Simulation summary

Within rev-vdW-DF2//r2SCAN+rVV10, the reaction Al* + 3 F* + H2(g) → Al vacancy + AlHF2(g) + HF(g) at a top Al atom (originally bonded to 5 F) on α-AlF3, (11-20) surface (cell area 1.39 nm²) (remark: r2SCAN+rVV10 missed its lab check on which materials etch) is found to have an overall reaction energy per atom removed of 5.04 eV.
Within HSE06-D3(BJ)//r2SCAN+rVV10, the reaction Al* + 3 F* + PMe3(g) → Al vacancy + AlF3(PMe3)(g) at a top Al atom (originally bonded to 2 O and 2 F) on amorphous Al2O3 (7.2 F nm⁻²) (cell area 1.11 nm²) (remark: not checked against measurements; one patch of a glass that a learned potential made; the surface is metastable, as it has a lower form) is found to have an overall reaction energy per atom removed of 1.54 eV.